Q: What does vdW-DF-cx give for LaFeGa5 [P4/mmm] (remark: not the ground state; doubtful)?
A: The density of states within about 0.2 eV of the Fermi energy is 0.490 states/eV per atom.